Formula & Symmetry & System & Method & Extinction ratio of the wire-grid polariser at a wavelength of 292 nm [dB] & 292 nm transmittance as a wire-grid polarizer [%] \\
\hline
Nb₂VO₄ & Pnnm, orthorhombic & gap: HSE06, wavelength: 292, period: 80, width: 24, height: 120 & Meep, on r²SCAN+U with the gap of HSE06 & 25.3 & 66 \\